DFT results

- free pair of neutral strontium and iridium atoms, lowest electronic state found, the interaction energy over the bare nuclei's repulsion: scalar-relativistic r2SCAN (remark: not checked against measurements; lacks spin-orbit coupling, which matters here) Coulomb screening factor for atoms 1.8 Å apart 4.78e-05, Coulomb screening factor for atoms 2 Å apart -7.56e-05, Coulomb screening factor for atoms 2.2 Å apart -0.000144
- *CH3C → *CH2C + *H over Ru(10-11): harmonic transition-state theory on RPBE//rev-vdW-DF2 log10 k_f(200 °C) in s⁻¹ 5.9, log10 k_f(300 °C) in s⁻¹ 7.1, log10 k_f(400 °C) in s⁻¹ 7.9, log10 of the site-normalized backward rate constant in s⁻¹ at unit coverages, 300 °C 8.4
- the gas-phase reaction Cr(Me-amd)3 → Cr(Me-amd)2 + Me-amd, Me-amd: N,N'-dimethylacetamidinato: PBE0-D3(BJ) reactant Cr-N distance to the leaving group 2.039 Å, Wiberg-Mayer bond order to the leaving group (total) 0.83, net charge on the dissociating ligand in the undissociated reactant from Bader analysis -0.60 e, vertical electronic dissociation energy (unrelaxed fragments) 414 kJ mol⁻¹
- Al (Fm-3m), (310) surface, 15.8 Å slab, with a stepped cut in a cell of 6.31 × 7.98 Å, for the Al atom 1.05 Å below the outermost atom: DFT-r2SCAN q_Bader 0.09 e, minimum Al-Al distance 2.738 Å